We ran PET-OMat-S (machine-learned potential) on SrCa3Ru4P4 [I4mm] and found that its compression modulus is 62 GPa.
When Ag₃Ir₂ [R3̄m] is calculated with SevenNet-l3i5 (machine-learned potential), the compression modulus is 152 GPa.
We ran MACE-MPA-0 (machine-learned potential) on GaAlZn₃CdNa₂Se₈ [P1] and found that its compression modulus is 41 GPa.
We ran DFT (PBEsol) on InGa3SbAs3 [Pm] and found that its compression modulus is 60 GPa.
We ran HSE06 hybrid DFT on HfAgKF₆ [P312] and found that its compression modulus is 21 GPa.
When V₂Ta₂CN [Pm] is calculated with DFT (PBEsol), the compression modulus is 258 GPa.
When Mg2CdZnTe4 [R3m] is calculated with PET-OMAD-S (machine-learned potential), the compression modulus is 53 GPa.
When CuNb₂Si₂ [Immm] is calculated with DFT (PBEsol), the compression modulus is 199 GPa.
We ran DFT (PBEsol) on VNbMg₄As₆ [Cm] (remark: doubtful: it relaxed to a cell whose proportions differ from the given one's by over 8%) and found that its compression modulus is 54 GPa.
We ran DFT (PBEsol) on AlYO₂S [P4mm] and found that its compression modulus is 125 GPa.
We ran DFT (PBEsol) on Sn₂Ag₂Sr₃P₄ [P3̄m1] and found that its compression modulus is 50 GPa.
We ran DFT (PBEsol) on PbNa₂Cl₄ [Cmmm] and found that its compression modulus is 14 GPa.
We ran PET-OMat-S (machine-learned potential) on NiIrMo₂ [P4/mmm] and found that its compression modulus is 267 GPa.
We ran DFT-LDA on BiTlMg [F4̄3m] and found that its compression modulus is 42 GPa.
We ran PET-OMAD-S+D3(BJ) (machine-learned potential) on Zn3Se2Te [C222] and found that its compression modulus is 63 GPa.
When CrFe2ZnN [P4/mmm] is calculated with DFT (PBEsol), the compression modulus is 206 GPa.
We ran PET-OMat-S (machine-learned potential) on Al₂CuNi₃ [P3m1] and found that its compression modulus is 141 GPa.
We ran rev-vdW-DF2 on CaPdTe [P-6m2] and found that its compression modulus is 61 GPa.
When NiVTa₂ [P4/mmm] is calculated with MACE-MPA-0 (machine-learned potential), the compression modulus is 184 GPa.
When AlGeTe₂ [R3̄m] is calculated with HSE06 hybrid DFT, the compression modulus is 58 GPa.
When layered hexagonal MoMgN₂ (at p = 6 GPa) is calculated with PET-OMAD-S (machine-learned potential), the compression modulus is 281 GPa.
We ran PET-MAD-S 1.6 (machine-learned potential) on Tl₂YScTe₃S [Pm] and found that its compression modulus is 33 GPa.
We ran DFT (PBEsol) on Si5GeSn4 [I-4m2] and found that its compression modulus is 64 GPa.
When HgAg₂GeSe₄ [I4̄] is calculated with MACE-MPA-0 (machine-learned potential), the compression modulus is 41 GPa.